Computed values

At the rev-vdW-DF2//r2SCAN+rVV10 level, the etch step CCl4(g) → CCl (on 1 Ir) + Cl (on 1 Ir) + 2 Cl (each on 3 Ir) (CCl4 breaking its C-Cl bond) on Ir (111) surface, no adsorbates (surface unit cell of 1.02 nm²) (remark: not checked against measurements) shows a binding energy of the reactant on the surface before reaction (negative if bound) of -0.55 eV and a reaction energy with the separated reactants as the zero of energy of -3.23 eV. According to r²SCAN, monoclinic β-Ga2O3 (C2/m) with 1.67% of the Ga atoms replaced by W (6.3×10²⁰ cm⁻³) (periodically repeated neutral dopants, site with 6 O neighbors and point symmetry m, r2SCAN lattice constants of the pristine host, no SOC) (remark: not checked against measurements; one dopant per cell can't show mixed charge states; dopant states pin the Fermi level, so the carrier count is an estimate) has a number of conduction electrons per impurity atom of 0.24. According to transition-state theory on RPBE//r2SCAN+rVV10, the etch step (*O)2SiF2 + HF(g) → (*O)SiF3 + *OH (HF breaking the Si-O back bond; once the site has reacted with 1 HF) on amorphous SiO2 surface with 4.1 OH nm⁻² (bonded neighbors of one Si in the initial state: F (1.57 Å), F (1.57 Å), O (1.61 Å), O (1.61 Å), lateral cell area 1.45 nm²) (remark: r2SCAN+rVV10 missed its lab check on barriers; one patch of a glass that a learned potential made; one site of one small amorphous model; the surface is metastable, as it has a lower form) has a log10 of the gas-surface reaction rate per open site in s⁻¹ at 1 Torr and 25 °C, gas phase as the initial state of -16.7, a log10 of the gas-surface reaction rate per open site in s⁻¹ at 1 Torr and 250 °C, gas phase as the initial state of -8.6, a log10 of the gas-surface reaction rate per open site in s⁻¹ at 1 Torr and 600 °C, gas phase as the initial state of -4.2, a log10(k/s⁻¹) from the adsorbed state at 25 °C of -11.3, a log10(k/s⁻¹) from the adsorbed state at 250 °C of -1.1 and a log10(k/s⁻¹) from the adsorbed state at 600 °C of 4.3. According to LDA on r2SCAN+rVV10 geometries, a P4mm PbTiO3(001) ferroelectric capacitor with MoO2-terminated SrMoO3(001) top and bottom electrodes in short circuit (thickness 17 cation planes, terminated by PbO, SrMoO3 in the cubic perovskite structure strained to match the ferroelectric, abrupt junctions, single-domain state) (remark: the same calculation in HSE06 missed its lab check; sensitive to the k-mesh; carriers spilled into the film in r2SCAN+rVV10, so barriers and fields reflect a pinned band edge, not the interface) has an electron barrier Φ_e at the interface with negative bound polarization charge of 0.22 eV, an n-type SBH (polarization into the interface) of -0.60 eV, an E_F − E_V at the interface that the polarisation points away from of 1.36 eV and a hole barrier Φ_h at the interface with positive bound polarization charge of 2.18 eV. According to GGA-PBEsol, H at the asymmetric 52.2° grain boundary (3 -4 0)/(2 -11 10) (Σ75) in fcc Cu (lowest arrangement found, 8.34 solute atoms per nm²) (remark: not checked against measurements; a lower structure may exist) has a mean segregation energy per solute atom from the most favorable site in bulk Cu, negative if bound of -0.21 eV. According to r²SCAN, an In atom (bonded to 5 O; 2.86 Å from the defect) at an O vacancy holding two H (charge +2; as one H on metal and a hydroxyl; the missing O was bonded to 2 Ga and 1 Zn; nearest metals Ga at 1.8 Å, Zn at 1.9 Å, Ga at 2.4 Å, In at 2.8 Å and Zn at 3.6 Å) in InGaZnO4 quenched into the amorphous state at 270 K ps⁻¹ (remark: not checked against measurements; a learned potential made the glass; includes a lasting rearrangement of the glass; without the cell's charged background, about 0.2 eV higher per unit of positive charge; with the core hole its sign may differ) has an In 1s XPS binding energy shift (initial-state approximation) referenced to the mean of all In sites in the defect-free film of 0.43 eV and an initial-state In 1s core-level shift (CLS) from the same atom's binding energy in the pristine structure of 0.33 eV. According to one-shot HSE06 on r2SCAN+rVV10 orbitals and geometries, a free-standing (100) film of 4 cation layers cut from polar orthorhombic (Pca21) ZrO2 (polar axis c, in-plane lattice relaxed, with areas as cut, bare) (remark: not checked against measurements) has a surface formation energy (mean of both faces) of 1.7 J/m^2, an energy measured from that of the bulk P21/c monoclinic structure of 746.8 meV per cation and an energy of the parent bulk crystal relative to the bulk monoclinic (P21/c) phase of 62.4 meV per cation. At the r2SCAN on r2SCAN+rVV10 geometries level, an O atom (bonded to 2 Si of the surface) of reacted N2O (split into N2 (with no bond to the surface) and O (on Si)) on dimerized (100) surface of Si0.5Ge0.5 with (2×1) periodicity and one hydrogen atom adsorbed on each dimer atom (adsorbate coverage of 0.82 per nm²) (remark: one random arrangement of the alloy; other products may be lower) shows a Bader charge on O in the ground state of -1.65 e, a Bader charge of O with the core hole (hole charge included) of -0.98 e and an adsorbate Bader electron gain in the core-hole state (overstates charge transfer) of 0.32. At the RPBE//rev-vdW-DF2 level, the reaction Mo(CH2CHCH2)(CO)2* → Mo(CH2CHCH2)(CO)* + CO* on Mo(110) shows an E_a from the adsorbed reactant of 0.02 eV. At the GGA-PBEsol level, wurtzite Al0.75Sc0.25N with Y on 16.7% of the cation sites ((0001) film at -2% biaxial strain, one quasi-random Al28Sc12Y8N48 cell, lowest unconstrained path found for polarization reversal in 48 formula units) (remark: not checked against measurements) shows a polarization switching barrier of 46.9 meV per formula unit. According to r²SCAN, Co solute at the Ru(0001)∥bcc-Ta(110) CSL interface (solute coverage 1 atom per 0.76 nm², 6:5 coincidence cell, 19.5° rotation, Ta strained 0.2% and -1.8%) (remark: this method missed its lab check; an idealized interface, with no sites tried inside the Ta; the conductor would break within itself first) has a solute-induced change in the work of separation per solute atom in the Rice-Wang model, solute on the Ru side after fracture (negative = embrittling) of -0.15 eV and a work of separation with solute minus that without, per area (solute on the Ru side of the fracture) of -0.03 J/m^2. At the PBEsol + transition-state theory with r2SCAN vibrations level, Ru2Al3 [No. 139] (0.2 atomic percent excess ruthenium) (remark: the same calculation in r2SCAN missed its lab check on diffusion in compounds; uses lower magnetic states in which it wasn't relaxed; a lower path may exist) shows an activation energy for net-transport (non-tracer) diffusion of whole formula units in the basal plane at 300 °C of 2.31 eV, a log10 D of whole formula units (D in cm²/s, net transport, not tracer) at 100 °C, perpendicular to the c axis of -34.2, a log10 D of whole formula units (D in cm²/s, net transport, not tracer) at 300 °C, perpendicular to the c axis of -23.3 and a log10 D of whole formula units (D in cm²/s, net transport, not tracer) at 400 °C, perpendicular to the c axis of -20.2. According to r2SCAN+rVV10, bis(cyclopentadienyl)ruthenium adsorbed on a full inhibitor layer of bis(dimethylamino)dimethylsilane (bound by SiMe2(NMe2)2 → SiC6H17N2* + ½ H2; 1.9 per nm²), less one molecule per cell, on bare Ru(0001) slab (1.57 nm² surface unit cell) (remark: it binds more strongly between the inhibitors) has a shortest distance from the molecule's H to the surface's Ru of 2.75 Å, a precursor Ru height relative to the top of the undisturbed layer (highest heavy atom) of -0.2 Å and a Bader charge of the adsorbate of -0.10 e. According to HSE06 ΔSCF on r2SCAN+rVV10 geometries, a Si atom (in C3H9Si; bonded to 3 C, and to O of the surface) of the adsorbed product of the step O-H* + SiMe3(NMe2) → O-SiMe3* + HNMe2 on amorphous Al2O3 surface at a coverage of 7.2 OH per nm² (adsorbate coverage of 0.90 per nm²) (remark: its lab check passed, but had no case like this; one small patch, and a learned potential made the glass; the surface is metastable, as it has a lower form; the product may have lower forms) has a Si 2p3/2 binding energy (referenced to the vacuum level of the adsorbate-free surface, calibrated to one measured line) of 105.24 eV. At the RPBE on r2SCAN+rVV10 geometries level, one molybdenum atom on an unsupported hexagonal BN monolayer with a 21.8° tilt boundary of five- and seven-membered rings, with B-B bonds (remark: not checked against measurements; assumes that the spin changes freely) shows a ΔE‡ for downward passage through the sheet, relative to the landing site on the upper face of 2.66 eV and a permeation barrier through the sheet from the lower side, relative to the adsorption site where the atom lands of 2.31 eV. At the GGA-PBEsol level, SrMg [No. 221] shows an a of 4.130 Å. At the r2SCAN ΔSCF level, a Hf atom (bonded to 5 O at 2.06 to 2.45 Å and 1 C at 2.20 Å; 2.3 Å into the monoclinic HfO2(001) from the electrode's outer plane) in a stack of monoclinic HfO2(001) between TaC(001) electrodes (remark: atoms' shifts narrowly missed their lab check; one small model of the interface; a final state screened by an electron from the metal, up to 1 eV under the poorly screened one; the oxide's binding energies are probably too high) shows a Fermi-referenced Hf 4f binding energy of the solid minus the vacuum-referenced value for HfF4 gas of -8.84 eV. According to r2SCAN on r2SCAN+rVV10 geometries, a surface Si atom (bonded to H and Si, and to 2 O of the adsorbate; 1.2 Å above the adsorbate-free surface's top heavy atom) beside reacted RuO4 (split into O2Ru (on Si) and 2 × O (on Si)) on Si(100)-(2×1) with two H atoms per dimer, one at each end (adsorbate coverage of 0.85 per nm²) (remark: other products may be lower) has a Bader charge on Si in the ground state of 2.25 e and a Bader charge of Si with the core hole (hole charge included) of 1.71 e. According to PBEsol ΔSCF on r2SCAN geometries, a F interstitial defect paired with Sn substituting for Hf in monoclinic hafnium dioxide (charge -3, atom: O with 3 Hf at 1.99 to 2.89 Å, 1 Sn at 2.32 Å, 1 F at 2.39 Å and 1 O at 2.40 Å, 2.3 Å from the defect) (remark: such values missed their lab check) has an oxygen 1s core-electron binding energy minus its value at the same site in the defect-free lattice of -1.37 eV and an O 1s XPS chemical shift vs. the mean of all oxygen sites in the defect-free crystal of -1.61 eV. At the harmonic transition-state theory on r2SCAN+rVV10//rev-vdW-DF2 level, the reaction Si2* → 2 Si* on Si-terminated tetragonal WSi2(112) (remark: the same calculation in rev-vdW-DF2 missed its lab check on barriers; the surface itself rearranges; the saddle has no imaginary mode on a rigid slab) shows a log10(k_1/s⁻¹), forward step, T = 200 °C of 9.2, a log10(k_1/s⁻¹), forward step, T = 300 °C of 9.8 and a log10(k_1/s⁻¹), forward step, T = 400 °C of 10.3. At the r2SCAN-D4//ωB97X-D3(BJ) level, the gas-phase electron-impact reaction e + SF5Br → SF4Br⁺ + F + 2e with the cation as loosely bound fragments (remark: not checked against measurements) shows a thermochemical onset at 0 K of 13.16 eV. At the transition-state theory on rev-vdW-DF2//r2SCAN+rVV10 level, the reaction O-H* + RuO4 → O-RuO3(OH)* on beta-Si3N4 (0001) with 6.0 OH and 6.0 NH groups per nm² (at a gas pressure of 10 Pa, in a 1.50 nm² simulation cell) (remark: this method missed its lab check on sticking probabilities; the slab has a lower form) shows an activation energy of the reaction from the adsorbed state, from the local Arrhenius slope at 250 °C of 1.09 eV, a decadic logarithm of the rate coefficient in s⁻¹ for reaction out of the adsorbed state at 250 °C of 1.8, a log10 of the reverse rate constant in s⁻¹ at 250 °C of 11.9 and a log10 of the site-normalized forward reaction rate in s⁻¹ at 250 °C, treating the reaction as irreversible of -7.2. According to ωB97M(2)//PBE0-D3(BJ), the gas-phase reaction SnCl3(iPr-amd) → SnCl3 + iPr-amd (iPr-amd: N,N'-diisopropylacetamidinato) (remark: not checked against measurements) has a DH_298 (bond dissociation enthalpy) of 342.9 kJ/mol. At the LDA on r2SCAN+rVV10 geometries level, a shorted capacitor of tetragonal (P4mm) BaTiO3 (001) between Al(001) electrodes (16 cation planes thick, ending in TiO2 below and BaO above, fcc Al strained to fit the film, abrupt single-domain model, polarized toward the top interface, polarity named as it started) (remark: not checked against measurements; the film lost most of its polarization as it relaxed; an electrode reconstructed; carriers spilled into the film in r2SCAN+rVV10, so barriers and fields reflect a pinned band edge, not the interface; rough, as the potential in the film isn't linear) shows an out-of-plane electric field E_film (negative if opposed to the polarization P) of -1.3 MV/cm.